DFT results

Within PBEsol+D3(BJ), LaSH (P-6m2) is found to have an average electron effective mass of 0.38 m0.

MgCu2GeS2Se2 (C2) was studied in r²SCAN, where its average electron effective mass equals 0.16 m0.

MgPbS2 (I-42d) was studied in HSE, where its average electron effective mass equals 0.48 m0.

Within GGA-PBEsol, Zn2Hg2MgTe5 (C222_1) (remark: doubtful: it relaxed to a cell whose proportions differ from the given one's by over 8%) is found to have an average electron effective mass of 0.04 m0.

Cu2GaAlO4 (P-3m1) (+0.8% biaxial strain in the (0001) plane) was studied in revTPSS, where its average electron effective mass equals 0.52 m0.

wurtzite MgTe (P63mc) was studied in LDA, where its average electron effective mass equals 0.16 m0.

Within HSE, MnH12TeO9 (R3) (at 3 GPa) is found to have an average electron effective mass of 1.59 m0.

Ba2BiTaO6 (R-3) (+3.6% shear strain between [1-100] and [0001]) was studied in GGA-PBEsol, where its average electron effective mass equals 0.47 m0.

Within r2SCAN+D3(BJ), SrCuTeF (P4/nmm) is found to have an average electron effective mass of 0.33 m0.

C10H5ClS3 (P-1) was studied in HSE06+D3, where its average electron effective mass equals 3.53 m0.

ScBN2 (R3m) was studied in GGA-PBEsol, where its average electron effective mass equals 1.27 m0.

4H-silicon carbide (shear strain of +3.6% between the [1-100] and [0001] directions) was studied in LDA, where its average electron effective mass equals 0.35 m0. Experimentally, unstrained SiC (4H, P63mc) has an electron mass of 0.36 m_e (conductivity).

Within WC, Ge2MgSSe2 (P-3m1) is found to have an average electron effective mass of 0.15 m0.

Within r²SCAN, C6H17SbN2O5 (P-1) (on the lattice of C6H17AsN2O5) is found to have an average electron effective mass of 1.19 m0.

Within LDA, In2CN2O2 (P6_3/mmc) is found to have an average electron effective mass of 0.42 m0.

Within AM05, HgCd5SSe5 (P3m1) is found to have an average electron effective mass of 0.05 m0.

Within GGA-PBEsol, CsSrBi (P4/nmm) (at 3 GPa) is found to have an average electron effective mass of 0.18 m0.

NbTlNa2O4 (I-42m) (biaxially strained by +2% in the (110) plane) was studied in r²SCAN, where its average electron effective mass equals 0.66 m0.

cesium bromide (Pm-3m) (at the lattice parameters of TlBr) was studied in GLLB-SC, where its average electron effective mass equals 0.48 m0.

Within GGA-PBEsol, Cd3BeS4 (I-42m) is found to have an average electron effective mass of 0.17 m0.

Within rVV10, C6H16O14 (P-1) (pressurized to 8 GPa) is found to have an average electron effective mass of 0.69 m0.

ZrGa2O5 (Cmcm) was studied in GGA-PBEsol, where its average electron effective mass equals 0.38 m0.

SnPb2SiAs4 (I-4) was studied in GLLB-SC, where its average electron effective mass equals 0.47 m0.

Sn4TiC5 (P3m1) was studied in GGA-PBEsol (remark: doubtful), where its average electron effective mass equals 0.74 m0.

Within r²SCAN, SnPt4Zr4GeSi2 (Pm) (uniaxial strain ε = -1.2% along [001]) (remark: doubtful) is found to have an average electron effective mass of 1.09 m0.

Ta2NaRbO6 (Amm2) was studied in GGA-PBEsol (remark: doubtful), where its average electron effective mass equals 0.39 m0.

Within r²SCAN, BaSeI (Immm) is found to have an average electron effective mass of 0.85 m0.

Within LDA, Cd3Zn4Te7 (Cm) is found to have an average electron effective mass of 0.05 m0.

silver cyanide (R3m) (biaxially strained by -0.5% in the (11-20) plane) was studied in LDA (remark: doubtful: it relaxed to a cell whose proportions differ from the given one's by over 8%), where its average electron effective mass equals 0.47 m0.

Ag2MgCl2Br2 (Cmmm) was studied in GGA-PBEsol, where its average electron effective mass equals 0.27 m0.

MoCaS4 (I4_1/a) was studied in rMS-RPBEl, where its average electron effective mass equals 0.85 m0.

Within LDA, In2Mg2O5 (P6_3/mmc) is found to have an average electron effective mass of 0.24 m0.